Calculated properties

crystal & space group & system & functional & calculated electronic band gap [eV] & lab value \\
\hline
Pt5S2Se8 & C2/m & 2D sheet, 1-layer slab & optB88-vdW & 1.29 & - \\
TiSiC2 & R3m & (11-20) slab, film thickness 8.0 Å & DFT-PBE & 0.67 & - \\
GeSiO4 & Cmmm & - & DFT-PBE & 2.47 & - \\
WMo2S6 & Cm & 2D sheet, 2-layer stack & HSE06@PBE & 1.82 & - \\
MgGeP2 & I-42d & (110) surface, 6.1 Å film & HSE06@PBE & 1.27 & bulk MgGeP2 (sphalerite, F-43m): band gap 2.0 eV \\
BaCa2F6 & P-3m1 & (10-10) slab, film thickness 3.5 Å & HSE06@PBE & 7.91 & - \\
Ru2P & Fm-3m & (111) slab, film thickness 9.5 Å & DFT (LDA) & 0.00 & - \\
R-Nb2O5 & C2/m & - & DFT-PBEsol & 2.42 & Nb2O5 (amorphous): band gap 3.4 eV \\